Relaxed structures from a DFT study of Si on Hf's site next to W on Hf's site in HfZrO4 (Pc); polar orthorhombic phase, Hf and Zr in alternate (001) planes

They can include metastable forms, forms that only their symmetry keeps from distorting, and reference structures, such as a clean host or a free molecule. Many lattices were held, and may come from another functional. Learned potentials proposed many of the starting structures, and made any amorphous part.

A supercell with the defect (22 Hf, 96 O, 1 Si, 1 W and 24 Zr atoms, charge -1, net moment 3 μB), relaxed in HSE06:
144
Lattice="-5.2731 -10.1022 5.0861 -5.25 5.0511 -10.1482 5.2808 -5.0511 -10.1641" pbc="T T T"
Zr -0.145 -1.254 -17.704
O -1.392 0.17 -16.473
O -1.866 -5.437 -16.405
O -0.677 -2.222 -15.93
Si -2.085 -6.755 -15.404
Hf -2.411 -1.201 -15.201
W 0.439 -3.789 -15.025
O -3.911 -5.197 -13.977
O -3.809 -0.157 -13.966
O -1.184 0.216 -13.963
O -1.067 -4.738 -13.9
O -1.919 -7.167 -13.782
O -4.529 -7.922 -13.408
O -4.527 -2.821 -13.421
O -1.936 -2.133 -13.387
O 0.725 -2.843 -13.215
Zr -2.747 -3.933 -12.794
Zr -2.765 -8.88 -12.7
Zr -5.37 -6.188 -12.727
Zr -0.128 -6.157 -12.741
Zr -0.184 -1.154 -12.66
Zr -2.785 1.195 -12.69
Zr 2.526 -3.853 -12.64
O -4.022 -10.24 -11.433
O -1.414 -9.928 -11.431
O -4.013 -5.234 -11.413
O 1.218 -5.239 -11.4
O -1.41 -4.885 -11.41
O 3.859 -4.888 -11.381
O -4.045 -0.162 -11.401
O -1.442 0.194 -11.391
O -0.778 -7.3 -11.025
O -3.348 -7.88 -10.92
O -5.97 -7.242 -10.872
O -3.337 -2.86 -10.876
O -5.967 -2.186 -10.877
O -3.375 2.234 -10.898
O 1.944 -2.879 -10.82
O -0.711 -2.173 -10.813
Hf -2.446 -11.242 -10.158
Hf -5.082 -8.917 -10.163
Hf 0.191 -8.904 -10.168
Hf -2.442 -6.219 -10.157
Hf -5.047 -3.855 -10.16
Hf 0.192 -3.866 -10.153
Hf 2.826 -6.256 -10.102
Hf -2.46 -1.199 -10.145
Hf -5.087 1.173 -10.127
O -3.831 -10.279 -8.892
O -1.193 -9.903 -8.905
O -3.813 -5.218 -8.889
O 1.463 -5.208 -8.883
O -6.44 -4.881 -8.894
O -1.172 -4.882 -8.893
O 4.116 -4.892 -8.874
O -3.841 -0.189 -8.882
O -1.202 0.178 -8.873
O -6.449 0.199 -8.768
O -1.937 -12.292 -8.385
O -4.55 -7.908 -8.37
O 0.739 -7.88 -8.424
O -1.907 -7.244 -8.385
O -7.152 -2.244 -8.412
O -4.523 2.204 -8.396
O 3.339 -7.262 -8.318
O -7.187 -7.222 -8.349
O -4.547 -2.856 -8.342
O 0.712 -2.868 -8.335
O -1.927 -2.179 -8.329
Zr -0.182 -11.286 -7.623
Zr -2.794 -8.918 -7.604
Zr -5.418 -6.246 -7.617
Zr -0.128 -6.24 -7.615
Zr -8.022 -3.888 -7.646
Zr -2.771 -3.866 -7.607
Zr 2.5 -3.863 -7.602
Zr -5.421 -1.187 -7.576
Zr -0.154 -1.186 -7.605
Zr -2.803 1.176 -7.61
Zr 2.422 -9.002 -7.503
O 0.899 -10.028 -6.51
O -4.106 -10.267 -6.313
O -1.559 -9.978 -6.337
O -4.01 -5.27 -6.335
O 1.226 -5.234 -6.333
O -9.312 -5.148 -6.311
O -6.674 -4.893 -6.33
O -1.397 -4.862 -6.33
O -4.101 -0.18 -6.314
O -1.427 0.181 -6.317
O -3.308 2.264 -5.877
O -0.713 -12.317 -5.805
O -3.367 -7.902 -5.791
O 1.925 -7.904 -5.767
O -5.99 -7.255 -5.805
O -0.734 -7.256 -5.837
O -3.336 -2.871 -5.793
O 1.918 -2.851 -5.803
O -8.529 -2.723 -5.806
O -5.937 -2.355 -5.818
O -0.714 -2.194 -5.79
Hf -5.109 -8.924 -5.053
Hf -7.713 -6.232 -5.054
Hf -2.421 -6.249 -5.076
Hf 0.19 -3.88 -5.071
Hf -2.438 -1.189 -5.062
Hf 0.175 -13.96 -5.025
Hf -2.489 -11.283 -5.049
Hf 0.146 -8.928 -5.031
Hf -5.003 -3.983 -5.028
O -3.855 -10.289 -3.795
O -1.259 -9.909 -3.815
O -3.799 -5.254 -3.795
O -9.032 -5.185 -3.803
O -6.43 -4.881 -3.794
O -1.186 -4.872 -3.798
O -3.772 -0.201 -3.755
O -1.168 0.171 -3.792
O -1.905 -12.288 -3.268
O -4.559 -7.924 -3.264
O -7.176 -7.252 -3.286
O -1.915 -7.241 -3.284
O -4.549 -2.866 -3.294
O 0.701 -2.856 -3.278
O -1.913 -2.181 -3.271
Zr -2.796 -8.917 -2.53
Zr -5.423 -6.255 -2.499
Zr -0.14 -6.235 -2.522
Zr -2.786 -3.85 -2.515
Zr -0.149 -1.18 -2.505
O -1.397 -9.905 -1.266
O -4.061 -5.211 -1.261
O -4.048 -10.274 -1.246
O -1.428 -4.856 -1.206
O -3.363 -7.89 -0.729
O -5.975 -7.24 -0.702
O -3.368 -2.837 -0.738
O -0.734 -2.206 -0.716
Hf -2.434 -11.28 -0.012
Hf -5.091 -8.922 0.028
Hf -2.46 -6.236 0.025
O -3.832 -5.248 1.246
O -3.818 -10.29 1.267
O -4.55 -7.93 1.812
